Compound, System, Method, Remark, Result
low-density non-crystalline InGaZnO4 (mass density 4.75 g/cm³), "In atom (neighbours O at 2.08, 2.11, 2.27 and 2.39 Å; nearest metal Ga at 3.07 Å; 2.01 Å from the defect) with the most spin in its sphere at an O vacancy (charge +1; the missing O was bonded to 3 In and 1 Ga; nearest metals In at 2.0 Å, In at 2.3 Å, In at 2.5 Å, Ga at 2.7 Å and Zn at 3.5 Å)", HSE06 on r2SCAN geometries, not checked against measurements; a learned potential made the glass; this method's Ga and In couplings were 30 to 70% too small in two measured radicals; the isotropic part lacks core polarization; this form is never the stable one in HSE06, isotropic hyperfine constant A_iso of ¹¹⁵In 3934 MHz; A_min(¹¹⁵In) (hyperfine principal value of smallest magnitude) 3855 MHz; A_mid(¹¹⁵In) (hyperfine principal value of intermediate magnitude) 3856 MHz; largest-magnitude principal value of the ¹¹⁵In hyperfine tensor 4090 MHz
the gas-phase dissociation CH2CN⁻ → CN + CH2⁻, parent molecule: cyanomethyl radical, ωB97M-V//ωB97X-D3(BJ), not checked against measurements, dissociation energy at 0 K 7.07 eV
a Si dangling bond (backed by three Si) near the interface of Al2O3 on Si(001), "0.9 Å into the Si from interface 1, the upper (001) face of Si against Al2O3, total charge +1, reaction: Si-H + H in a bond of the channel → bare Si + H2", r²SCAN, one path at one site in one model; an end point may not be fully relaxed; the path dips below its start; the path dips below its end; the same calculation in HSE06 missed its lab check, ΔE = E_final − E_initial 0.26 eV
tetragonal (P42/nmc) ZrO2 with Ce on 37.5% of the cation sites, "stress-free, one quasi-random Zr20Ce12O64 cell", HSE06 on r2SCAN+rVV10 geometries, the same calculation in r2SCAN+rVV10 missed its lab check; the antipolar phase is strongly distorted, energy relative to the antipolar Pbca phase -32.5 meV per formula unit
surface reaction HBr(ads) → Br(ads) + H(ads) on Al-terminated Al3Ti(110), -, harmonic transition-state theory on RPBE//rev-vdW-DF2, -, "base-10 logarithm of the forward reaction rate constant in s⁻¹ at 200 °C 11.0; base-10 logarithm of the forward reaction rate constant in s⁻¹ at 300 °C 11.2; base-10 logarithm of the forward reaction rate constant in s⁻¹ at 400 °C 11.3; log10 of the reverse rate coefficient in s⁻¹ per surface site at 300 °C, for unit coverages of the reacting species 1.7; base-10 logarithm of the reactive sticking coefficient at 300 °C -3.1"
diamond (carbon), "B(i), charge +1, Cs but nearly C2v symmetry, local vibrational mode: the highest of 2, mainly a stretch of C-B", r²SCAN, the structure may be metastable in r2SCAN, harmonic vibrational wavenumber 1834 cm^-1; harmonic vibrational frequency with the defect's ¹¹B replaced by ¹⁰B 1880 cm^-1; wavenumber ν̃ in the harmonic approximation (C-13 rather than C-12 at a site 1.32 Å away from the defect's B) 1801 cm^-1
Pt(111) with 0.9×10¹⁴ Br/cm² on its terrace, "etch step *Pt + *Br → PtBr(g) (the Pt is an adatom, and takes Br from the terrace), 1.07 nm² cell", rev-vdW-DF2//r2SCAN+rVV10, not checked against measurements; another form of the site takes a further ligand with no barrier; its electronic state is in doubt; the open-shell product is less sure; the saddle may be that of another motion, "highest overall barrier between any state and a later state, with the desorption step counted 4.27 eV"
gaseous La(iPr-fmd), "name: (N,N'-diisopropylformamidinato)lanthanum", PBE0-D3(BJ)//ωB97X-D3(BJ), not checked against measurements, vertical detachment energy of the anion 0.48 eV